Calculated properties

According to r²SCANh, AgCs2F4 (Cmce) has a ΔHf of -2.3 eV per atom.